Calculated properties

[AM05] gamma-Y2Si2O7 (remark: doubtful: it includes the strain energy of another functional's geometry): energy of formation = -3.23 eV per atom
[PBE] GeCSi6 (Cm): volume = 18.1 Å³ per atom
[PET-OMAD-S (machine-learned potential)] Hf3AsPS3 (P-6): energy of formation = -1.18 eV per atom
[PBEsol] AuCuFe2Bi2, (001) slab, thickness ≈ 8 Å: net moment = 0.89 μB per atom
[r2SCAN+SOC] ThCu2, (10-11) slab, thickness of about 10 Å, with substitution of the outermost Cu by Zn: density of states within about 0.2 eV of the Fermi level = 0.658 states/eV per atom
[PBEsol] Cu2InAlO4 (P-3m1), (10-10) surface, 13.3 Å film: electron affinity = 4.51 eV
[PBEsol] rhombohedral LaOF (R-3m), (0001) facet, 13.4 Å thick film: surface energy = 0.90 J/m²
[MACE-MPA-0 (machine-learned potential)] TiSi (Cmmm), tantalum replacing titanium (TaTi), 1 out of 16: substitution energy = 0.66 eV
[r2SCAN] MgO, (001) facet, 6.3 Å thick film: calculated smallest direct gap = 4.155 eV [lab value: bulk MgO (Fm-3m): band gap 7.7 eV (direct, optical)]
[LDA] WMoS2Te2 (Cm), 2D form, 3 layers thick (remark: doubtful): ionization potential = 5.14 eV
[LDA (VWN)] WSeTe (P-3m1): calculated smallest direct gap = 1.174 eV
[PBE+D3] Ga2AsBi (C222), neutral missing bismuth atom (VBi), -1.5% biaxial epitaxial strain on (110) (ordered-phase indexing), 32-atom simulation cell: calculated gap between filled and empty levels = 0.000 eV
[PBE] ilmenite-type ZnTiO3 (R-3), (0001) facet, 9.4 Å thick film: mean distance to the nearest neighbour = 1.901 Å, distance between the film's outermost nuclei = 7.423 Å, shortest distance between two atoms = 1.863 Å
[PBEsol] trirutile CoTa2O6: largest spin moment on one atom = 2.548 μB
[PBE] Bi2Sb2Se3Te3 (Cm), (010) surface, 8.4 Å film: ionization potential = 4.94 eV
[PBE+D3(BJ)] WMoS2Se2 (P3m1): lattice constant a = 3.221 Å, lattice constant c = 12.52 Å
[PET-MAD-S 1.6 (machine-learned potential)] TiMoSe2Te2 (P-6m2), neutral missing molybdenum atom (VMo), vs. pure elements, 24 atoms/cell (remark: doubtful: it includes the strain energy of another functional's geometry): defect formation energy = 4.82 eV
[HSE06] KNaAl2Te4 (I422): calculated band gap = 2.19 eV
[PET-OMAD-S (machine-learned potential)] Y2Sc2AlIn3N8 (P2) (remark: doubtful: the cell and its end members may not have kept one structure): energy of mixing from Y2Sc3In3N8 and Y2Al3In3N8 in the Cmm2 structure = 58.95 meV/atom
[r2SCAN] rutile RhO2: density of states within about 0.4 eV of the Fermi level = 0.563 states/eV per atom
[PBE] Nb2C (P-3m1): lattice constant a = 3.134 Å, lattice constant c = 4.987 Å [lab value: a = 3.122, c = 4.964 Å (Mo2C type)]
[WC] InAlO3 (C2/m): mean electron mass = 0.28 electron masses
[PBEsol] CdZnPF (P-6m2), (11-20) facet, 6.1 Å thick film: electron affinity = 4.28 eV
[PBE] monoclinic CoGe, (100) facet, 11.6 Å thick film: surface energy = 1.65 J/m²